Computed values

With MS-PBEl, we obtain for YTiCu5Pd in Pmm2 (remark: doubtful: it includes the strain energy of another functional's geometry) an energy of mixing ΔE_mix (reference states: YTiPd6 and YTiCu6, both in space group Pmm2) of -21.73 meV/atom.